DFT results

At the DD-PBE0 on r2SCAN geometries level, an extra Mo atom in H-free amorphous silicon oxycarbide with 9% C (charge state 0, averaged over the lowest-energy site in each cell) (remark: not checked against measurements; the glass is a bond-switching model) shows a solution energy (atomic Mo reference) of -1.80 eV.

At the harmonic transition-state theory on optB88-vdW//rev-vdW-DF2 level, the reaction Rh(MeCp)* + H* → Rh* + MeCpH* on Rh(111) (MeCpH: 1-methylcyclopentadiene) (remark: the same calculation in rev-vdW-DF2 missed its lab check on barriers; the saddle is only one stage's, and another may be higher; DFT didn't follow the whole path) shows a lg(k_f/s⁻¹) at 200 °C, site-normalised, unit coverages of -1.3, a lg(k_f/s⁻¹) at 300 °C, site-normalised, unit coverages of 1.0, a lg(k_f/s⁻¹) at 400 °C, site-normalised, unit coverages of 2.6 and a lg(k_rev/s⁻¹) at 300 °C, site-normalised, unit coverages of 9.0.

According to rev-vdW-DF2//r2SCAN+rVV10, a neutral B atom on Ge's site in (111) face of germanium capped with hydrogen atoms (in-plane supercell area 1.25 nm²) (remark: r2SCAN+rVV10 missed its lab check) has a segregation energy from the eighth atomic layer to the top atomic layer (negative if favourable) of -0.40 eV, a segregation energy from the eighth atomic layer to the second atomic layer (negative if favourable) of -0.12 eV, a segregation energy from the eighth atomic layer to the third atomic layer (negative if favourable) of -0.06 eV, a segregation energy from the eighth atomic layer to the fourth atomic layer (negative if favourable) of 0.00 eV and a segregation energy from the eighth atomic layer to the top atomic layer, with that site's H gone to the gas as ½ H2 (negative if favourable) of 0.70 eV.

At the HSE06 on r2SCAN geometries level, an O atom (bonded to 1 In, 2 Ga and 1 Zn; 3.75 Å from the defect) at interstitial H (charge -1; as a hydroxyl; nearest metals Ga at 2.5 Å, Ga at 2.7 Å, In at 2.8 Å, Ga at 3.2 Å and Zn at 3.2 Å) in amorphous InGaZnO₄ (a-InGaZnO₄) (remark: such values missed their lab check; a learned potential made the glass; it may ionize in a larger cell; metals trap two of the electrons, and in HSE06 such forms are almost never as stable as charge +1; includes a lasting rearrangement of the glass) shows an oxygen-17 quadrupolar coupling C_Q of 3.30 MHz.

At the LDA on r2SCAN+rVV10 geometries level, a short-circuited SrVO₃(001)/HfO₂(001)/SrVO₃(001) capacitor with a polar Pca2_1 film and SrO-terminated electrodes (8 cation planes thick, cubic perovskite SrVO3 strained to fit the film, abrupt single-domain model, polarization counted from cubic fluorite) (remark: the same calculation in r2SCAN+rVV10 missed its lab check; the electrode is strained by up to 7.2%; sensitive to spin; includes any change in the interface's bonding) shows a ΔΦ_B for electrons (P away from electrode − P toward electrode) of -0.50 eV.

At the r2SCAN meta-GGA level, hydrogen interstitial (H_i) in a-In-Ga-Zn-O with In:Ga:Zn = 3:1:2 (simulation cell of 168 atoms, sample ID 5) (remark: a learned potential made the glass; not checked against measurements; the RPA puts such levels lower in energy) shows a +1/-1 charge-state transition level measured downward from the CBM (each charge at its preferred site, non-hydride configurations excluded at -1) of -1.16 eV.

According to PBE0-D3(BJ), the gas-phase reaction SiCl3OCH3 → SiHCl3 + HCHO has a Δ_rH(298 K) of 203.0 kJ/mol and an entropy change on reaction at a temperature of 298 K and a pressure of 1 bar of 149 J/(mol K).

At the rev-vdW-DF2 level, CH₃CH(CH₂)CH₃ adsorbed on the Al/Rh-terminated RhAl(110) surface shows a shortest adsorbate-to-substrate C–Rh bond distance of 2.20 Å and a max. C-C bond length (adsorbate) of 1.54 Å.

At the HSE06 on r2SCAN geometries level, an O atom (bonded to 3 Ga; 2.84 Å from the defect) at interstitial H (charge -1; as a hydroxyl; nearest metals Ga at 2.2 Å, Ga at 2.7 Å, Ga at 3.0 Å, Ga at 3.2 Å and Ga at 3.3 Å) in amorphous Ga₂O₃ (a-Ga₂O₃) (remark: such values missed their lab check; a learned potential made the glass; metals trap two of the electrons, and in HSE06 such forms are almost never as stable as charge +1; includes a lasting rearrangement of the glass) shows an oxygen-17 quadrupolar coupling C_Q of 6.13 MHz.

According to HSE06 on r2SCAN geometries, a Zn atom (bonded to 4 O; 3.59 Å from the defect) at an O vacancy holding one H (charge -1; as H on metal; the missing O was bonded to 1 In and 3 Zn; nearest metals Zn at 1.5 Å, Zn at 1.8 Å, In at 2.0 Å, Zn at 2.5 Å and Zn at 3.1 Å) in amorphous indium zinc oxide with an atomic In:Zn ratio of 1:3 (remark: such values missed their lab check; a learned potential made the glass; it may ionize in a larger cell; metals trap two of the electrons, and in HSE06 such forms are almost never as stable as charge +1) has a QCC C_Q for Zn-67 of 24.7 MHz.

According to HSE06-D3(BJ)//r2SCAN+rVV10, the etch step (*O)3SiF + HCl(g) → (*O)2SiClF + *OH (HCl breaking the Si-O back bond) on a-SiO₂ slab carrying 1.4 free OH per nm² of surface (at the silicon atom that originally has one 1.58 Å Si-F bond and 1.62, 1.64 and 1.66 Å Si-O bonds, losing the 1.66 Å bond, 1.45 nm² per cell) (remark: r2SCAN+rVV10 missed its lab check on barriers; one patch of a glass that a learned potential made; one site of one small amorphous model; the surface is metastable, as it has a lower form) has an activation energy from the adsorbed state of 0.88 eV, an E(TS) − E(separated reactants) of 0.55 eV and an E_a (reverse) of 1.77 eV.

According to transition-state theory on ωB97M-V//r2SCAN+rVV10, the reaction Ru(chd)(CO)3 → Ru(chd)(CO)2* + CO (Ru(chd)(CO)3 = tricarbonyl(1,3-cyclohexadiene)ruthenium) on dimerized Si(100)-(2×1) surface saturated with one H atom per dimer atom (in-plane cell area 1.18 nm², pressure of the gas 10 Pa) (remark: not checked against measurements) has a lg(k_des/s⁻¹) for gaseous product desorption, T = 250 °C of 12.8.

According to vdW-DF2, the RuO₄/RuO₂(110) adsorption system with a bare substrate (adsorbed without dissociation, 0.85/nm²) (remark: the same calculation in r2SCAN+rVV10 missed its lab check) has a binding energy to the surface (negative if bound) of -2.18 eV.

At the HSE06 hybrid DFT level, V_O in monoclinic zirconium oxide [P2₁/c] (O site with CN = 3, net defect charge +2 e) (remark: a lower structure may have been missed; this charge state may not be the stable one) shows a shortest vacancy–O distance of 2.17 Å, a distance of the 2 nearest-neighbour Zr atoms from the vacant lattice site of 2.29 Å, a separation between the vacant lattice site and its 3rd nearest zirconium atom of 2.33 Å, a separation between the vacant lattice site and the 2nd closest neighboring oxygen atom of 2.40 Å and a separation between the vacant lattice site and its 3rd nearest oxygen atom of 2.47 Å.

At the optB88-vdW//rev-vdW-DF2 level, the reaction Ti(CH3)2Cp2* + H* → Ti(CH3)Cp2* + CH4* on Al-terminated Al3Ti(110) (remark: this method puts whole depositions too far uphill) shows a ΔE_rxn (species adsorbed separately) of -0.82 eV.

At the r2SCAN meta-GGA level, an O atom (bonded to 1 In and 3 Zn; 3.96 Å from the defect) at interstitial H (charge -1; as a hydroxyl; nearest metals Zn at 2.5 Å, In at 2.7 Å, Ga at 2.7 Å, Ga at 2.9 Å and Ga at 3.0 Å) in a-In–Ga–Zn–O with cation ratio In:Ga:Zn = 2:1:2 (remark: not checked against measurements; a learned potential made the glass; it may ionize in a larger cell; metals trap two of the electrons, and in HSE06 such forms are almost never as stable as charge +1; includes a lasting rearrangement of the glass; without the cell's charged background, about 0.2 eV higher per unit of positive charge; with the core hole its sign may differ) shows an initial-state O 1s binding energy relative to the average for oxygen in the defect-free film of -0.57 eV and an O 1s binding energy shift in the initial-state approximation, relative to the same atom without the defect of -0.29 eV.

At the HSE06 on r2SCAN geometries level, an O atom (bonded to 3 In; to 4 In without the defect; 3.22 Å from the defect) at an O vacancy holding one H (charge +1; as H on metal; the missing O was bonded to 3 In and 1 Ga; nearest metals Ga at 2.0 Å, In at 2.3 Å, In at 2.4 Å, In at 2.5 Å and In at 2.9 Å) in amorphous In-Ga-Zn oxide (In:Ga:Zn = 3:1:1) (remark: such values missed their lab check; a learned potential made the glass) shows an oxygen-17 quadrupolar coupling C_Q of -4.03 MHz.

At the LAK on r2SCAN geometries level, an O atom (bonded to 1 In and 2 Ga; 3.12 Å from the defect) at interstitial H (charge +1; as a hydroxyl; nearest metals Ga at 2.4 Å, In at 2.6 Å, In at 2.7 Å, In at 3.0 Å and Ga at 3.3 Å) in a-In–Ga–Zn–O with cation ratio In:Ga:Zn = 2:2:1 (remark: such values missed their lab check; a learned potential made the glass; includes a lasting rearrangement of the glass) shows an oxygen-17 quadrupolar coupling C_Q of 5.06 MHz.

At the transition-state theory on optB88-vdW//r2SCAN+rVV10 level, the reaction [C5H9O2]* + HfCp(NMe2)3 → NMe2* + [C5H9O2]Hf(C5H5)(NMe2)2* (HfCp(NMe2)3 = (cyclopentadienyl)tris(dimethylamido)hafnium) at a full inhibitor layer of pivalic acid (bound by tBuCOOH → C5H9O2* + ½ H2; 3.8 per nm²), less one molecule per cell, on pristine Ru(0001) (in-plane cell area 1.57 nm², pressure of the gas 10 Pa) (remark: not checked against measurements; from a constrained structure, not a true saddle; with estimated vibrations) shows a log10 of the surface reaction rate constant relative to the adsorbed state, k in s⁻¹, T = 250 °C of -17.3.

At the r2SCAN meta-GGA level, an unsupported (110) film with a thickness of 2.83 nm, made of CuAl₂ (copper dialuminide) [I4/mcm] (27 atomic planes, both surfaces ending in Al 0.77 Å above the adjacent Cu plane as cut) (remark: this method missed its lab check on elements' work functions) shows a WF of 4.41 eV.

According to r2SCAN+rVV10//rev-vdW-DF2, dissociation of adsorbed SiHCl₃ into SiCl₃* and H* on Si-terminated NbSi₂(10-12) (remark: not checked against measurements) has a ΔE_rxn (species adsorbed separately) of -0.90 eV.

At the LC-ωPBE-D3(BJ)/SMD//B3LYP-D4 level, the aqueous cleavage of the Si-O bond of Si(OSiH3)2(SiH3)-OSiH3 (a cluster model of silicon's native oxide) by water (associative pathway in pure water, 3 extra explicit H2O) (remark: this method missed its lab check; in ωB97M-V/SMD it lies below a neighboring minimum, so is no barrier from that side) shows a free energy of the second transition state (Si–O bond breaking and hydrogen transfer) with respect to the isolated reactants at 25 °C of 72.2 kJ/mol.

At the rev-vdW-DF2//r2SCAN+rVV10 level, the reaction [C4H9S]* + Mo(cht)(CO)3 → [C4H9S]Mo(cht)(CO)2* + CO (Mo(cht)(CO)3 = tricarbonyl(cycloheptatriene)molybdenum) at a full inhibitor layer of butanethiol (bound by BuSH → C4H9S* + ½ H2; 5.6 per nm²), less one molecule per cell, on pristine TiN(100) (in-plane cell area 1.78 nm²) (remark: not checked against measurements; a spectator ligand has slipped on or left its metal; the reference layer relaxed to a lower form) shows an overall reaction energy, separated reactants to separated products of 2.58 eV.

According to ωB97M-V//ωB97X-D3(BJ), H atom elimination from GeH₂F₂ upon gas-phase electron capture to leave the GeHF₂⁻ anion (remark: not checked against measurements) has a reaction threshold energy from thermochemistry at 0 K of 0.83 eV.